amorphous mixed oxide of indium, gallium and zinc in the atomic proportions 5:1:6, metal with a share of the trapped electrons at an O vacancy (charge 0)
functional: LAK on r2SCAN geometries
remark: such values missed their lab check, which had only other elements; a learned potential made the glass; some sites may ionize in a larger cell; some sites include a lasting rearrangement of the glass
average magnitude of C_Q = e²qQ/h for ¹¹⁵In over 15 sites where the species is In: 250 MHz
smallest absolute ¹¹⁵In quadrupole coupling constant C_Q among 15 sites where the atom is In: 90 MHz
upper end of the range of ¹¹⁵In C_Q magnitudes at 15 indium sites: 355 MHz
spread (1 s.d.) in the absolute value of the nuclear quadrupole coupling constant C_Q of ¹¹⁵In among 15 sites where the atom is indium: 73 MHz
mean abs(C_Q) of ¹¹⁵In bonded to 3 O (8 sites): 255 MHz
mean abs(C_Q) of ¹¹⁵In bonded to 4 O (6 sites): 239 MHz

a-InGaZnO4 cooled at a rate of 3 × 10¹² K/s, metal with a share of the trapped electrons at an O vacancy holding one H (charge -1; with two electrons trapped on metals)
functional: r²SCAN
remark: such values missed their lab check, which had only other elements; a learned potential made the glass; some sites may ionize in a larger cell; some sites include a lasting rearrangement of the glass; most sites are probably less stable than at charge +1
mean abs(C_Q) of ¹¹⁵In bonded to 5 O (4 sites): 189 MHz

amorphous mixed oxide of indium, gallium and zinc in the atomic proportions 4:2:3, metal with a share of the trapped electrons at an O vacancy (charge 0)
functional: LAK on r2SCAN geometries
remark: such values missed their lab check, which had only other elements; a learned potential made the glass; some sites may ionize in a larger cell; some sites include a lasting rearrangement of the glass
mean abs(C_Q) of ¹¹⁵In bonded to 5 O (7 sites): 173 MHz

amorphous mixed oxide of indium, gallium and zinc in the atomic proportions 2:1:1, nearest metal to an H on metal at interstitial H (charge -1)
functional: LAK on r2SCAN geometries
remark: such values missed their lab check, which had only other elements; a learned potential made the glass; some sites include a lasting rearrangement of the glass; most sites probably have a lower form
average magnitude of C_Q = e²qQ/h for ¹¹⁵In over 10 sites where the species is In: 242 MHz
smallest absolute ¹¹⁵In quadrupole coupling constant C_Q among 10 sites where the atom is In: 149 MHz
upper end of the range of ¹¹⁵In C_Q magnitudes at 10 indium sites: 396 MHz
spread (1 s.d.) in the absolute value of the nuclear quadrupole coupling constant C_Q of ¹¹⁵In among 10 sites where the atom is indium: 72 MHz
size of the quadrupole coupling C_Q of ¹¹⁵In (mean over the 3 sites where it's bonded to 4 O and 1 H): 253 MHz
size of the quadrupole coupling C_Q of ¹¹⁵In (mean over the 6 sites where it's bonded to 5 O and 1 H): 245 MHz

In2O3 in the amorphous phase, metal with a share of the trapped electrons at interstitial H (charge -1; with two electrons trapped on metals)
functional: r²SCAN
remark: such values missed their lab check, which had only other elements; a learned potential made the glass; most sites may ionize in a larger cell; some sites aren't minima in HSE06; most sites include a lasting rearrangement of the glass; most sites are probably less stable than at charge +1
average magnitude of C_Q = e²qQ/h for ¹¹⁵In over 29 sites where the species is In: 222 MHz
smallest absolute ¹¹⁵In quadrupole coupling constant C_Q among 29 sites where the atom is In: 63 MHz
upper end of the range of ¹¹⁵In C_Q magnitudes at 29 indium sites: 360 MHz
spread (1 s.d.) in the absolute value of the nuclear quadrupole coupling constant C_Q of ¹¹⁵In among 29 sites where the atom is indium: 77 MHz
mean abs(C_Q) of ¹¹⁵In bonded to 3 O (4 sites): 249 MHz
mean abs(C_Q) of ¹¹⁵In bonded to 4 O (20 sites): 231 MHz

amorphous mixed oxide of indium, gallium and zinc in the atomic proportions 10:1:1, nearest metal to an H on metal at an O vacancy holding one H (charge -1; with two electrons trapped on metals)
functional: r²SCAN
remark: such values missed their lab check, which had only other elements; a learned potential made the glass; most sites may ionize in a larger cell; some sites include a lasting rearrangement of the glass; most sites are probably less stable than at charge +1
average magnitude of C_Q = e²qQ/h for ¹¹⁵In over 7 sites where the species is In: 208 MHz
smallest absolute ¹¹⁵In quadrupole coupling constant C_Q among 7 sites where the atom is In: 119 MHz
upper end of the range of ¹¹⁵In C_Q magnitudes at 7 indium sites: 303 MHz
spread (1 s.d.) in the absolute value of the nuclear quadrupole coupling constant C_Q of ¹¹⁵In among 7 sites where the atom is indium: 73 MHz

amorphous indium-gallium oxide (1:1 In:Ga), metal with a share of the trapped electrons at interstitial H (charge -1; with two electrons trapped on metals)
functional: LAK on r2SCAN geometries
remark: such values missed their lab check, which had only other elements; a learned potential made the glass; some sites may ionize in a larger cell; some sites aren't minima in HSE06; most sites include a lasting rearrangement of the glass; most sites are probably less stable than at charge +1
average magnitude of C_Q = e²qQ/h for ¹¹⁵In over 23 sites where the species is In: 308 MHz
smallest absolute ¹¹⁵In quadrupole coupling constant C_Q among 23 sites where the atom is In: 158 MHz
upper end of the range of ¹¹⁵In C_Q magnitudes at 23 indium sites: 449 MHz
spread (1 s.d.) in the absolute value of the nuclear quadrupole coupling constant C_Q of ¹¹⁵In among 23 sites where the atom is indium: 75 MHz
mean abs(C_Q) of ¹¹⁵In bonded to 3 O (5 sites): 392 MHz
mean abs(C_Q) of ¹¹⁵In bonded to 4 O (9 sites): 299 MHz

amorphous mixed oxide of indium, gallium and zinc in the atomic proportions 1:1:4, metal atom (of those within 4 Å) whose 1s level changes most at an O vacancy (charge +2)
functional: r²SCAN
remark: such values missed their lab check, which had only other elements; a learned potential made the glass; some sites include a lasting rearrangement of the glass
average magnitude of C_Q = e²qQ/h for ¹¹⁵In over 4 sites where the species is In: 259 MHz
smallest absolute ¹¹⁵In quadrupole coupling constant C_Q among 4 sites where the atom is In: 187 MHz
upper end of the range of ¹¹⁵In C_Q magnitudes at 4 indium sites: 330 MHz
spread (1 s.d.) in the absolute value of the nuclear quadrupole coupling constant C_Q of ¹¹⁵In among 4 sites where the atom is indium: 72 MHz